Calculated properties

Crystal & Symmetry & Method & Volume [Å³/atom] \\
\hline
TiPd12Sb3 & P4/mmm & DFT-r2SCAN & 16 \\